[DFT-PBEsol] hexagonal BPt₃ (space group P6₃22) (remark: without LO-TO splitting): highest zone-center phonon frequency = 595 cm-1
[rev-vdW-DF2] ZrSSe (space group R-3m) (remark: without LO-TO splitting): highest zone-center phonon frequency = 325 cm-1
[DFT-PBEsol] Fe7Ga (space group I4/mmm), +3% biaxial strain in the (110) plane, other dimensions held (remark: without LO-TO splitting): highest zone-center phonon frequency = 278 cm-1
[DFT-r2SCAN] Sn2Pb3Si3 (space group Cmm2), +1% biaxial strain in the (001) plane, other dimensions held (remark: without LO-TO splitting): highest zone-center phonon frequency = 355 cm-1